eldfellite (FeNaS₂O₈), manganese on the iron site, 1 in 4 | r2SCAN meta-GGA (remark: not the ground state) | net spin magnetisation per cell: 19 Bohr magnetons | maximum local spin moment: 4.088 Bohr magnetons
LuSi₂NbO₈ (I4̄, #82), neutral vacant silicon site (site 2 of 2), 48-atom cell | r2SCAN meta-GGA | theoretical maximum gap around the Fermi energy: 1.652 eV | theoretical energy of the lowest unoccupied state relative to the highest occupied state: 1.105 eV
In₃ZrHf₂ (Cmmm, #65), (010) surface, 13.1 Å film | optB88-vdW | work function φ: 4.14 eV
TiNb2Mo5 (I4/mmm) | SCAN+rVV10 (remark: doubtful) | formation energy referenced to the Im3̄m phases of Ti₃Mo₅ and Nb₃Mo₅: -6.749 meV per atom
AlIn₄P₄Sb (I4̄m2, #119) | HSE06 hybrid DFT | theoretical E_gap: 1.04 eV
K2PtSb2 (Cmcm), (100) surface, 13.8 Å film | mBEEF (remark: doubtful: it includes the strain energy of another functional's geometry) | specific surface energy: 0.18 J/m2
Al₂Pd₃Hf (P3̄m1, #164), (101̄0) surface, 7.7 Å film | SevenNet-0 (machine-learned potential) | specific surface energy: 1.38 J/m2
BiInTe₂ (R3̄m, #166), (112̄0) surface, 4.5 Å film | HSE06 hybrid DFT | IP: 4.68 eV